Simulation summary

We ran PBEsol ΔSCF on r²SCAN+rVV10 geometries on a C atom (in C12H31MoN4; bonded to N and 3 C; one of 2 alike) of reacted Mo(NtBu)2(NMe2)2 (turned into C12H31MoN4 (with H from the slab, on O)) on amorphous SiO₂ bearing 4.1 OH groups per square nanometer (at a coverage of 0.34/nm²) (remark: its lab check passed, but had no case like this; one small patch, and a learned potential made the glass; the surface is metastable, as it has a lower form; other products may be lower) and found that its C 1s core ionization energy (relative to the vacuum level of the surface with no adsorbate, calibrated using one experimental peak) is 291.10 eV.
When a C atom (in C2H6ClSi; bonded to 3 H and Si) of reacted SiMe2Cl2 (split into C2H6ClSi (on Ru) and Cl (on Ru)) on bare Ru(0001) (coverage 0.99 per nm²) is calculated with PBEsol ΔSCF on r²SCAN+rVV10 geometries (remark: its lab check passed, but had no case like this; other products may be lower), the C 1s XPS peak position on a Fermi-referenced binding-energy scale calibrated with one measured line is 283.79 eV.
We ran RPBE ΔSCF on r²SCAN+rVV10 geometries on a C atom (bonded to 3 H and Hf) of intact adsorbed HfCp2Me2 on Mo(110) slab with a p(2×1) array of O adatoms in threefold-coordinated hollows (½ monolayer) (at a coverage of 0.89/nm²) (remark: its lab check passed, but had no case like this; at best metastable, as a reacted form is lower; the hole is probably overscreened in this small cell) and found that its C 1s XPS peak position on a Fermi-referenced binding-energy scale calibrated with one measured line is 283.71 eV.
When a C atom (in C9H24HfN3; bonded to 3 H and N; C-N 1.48 Å; one of 2 alike) of the adsorbed product of the step Hf(NEtMe)4 → Hf(NEtMe)3* + NEtMe* on bare monoclinic HfO2(-111) (coverage 0.76 per nm²) is calculated with r²SCAN ΔSCF on r²SCAN+rVV10 geometries (remark: its lab check passed, but had no case like this; the product may have lower forms), the C 1s core ionization energy (relative to the vacuum level of the surface with no adsorbate, calibrated using one experimental peak) is 290.74 eV.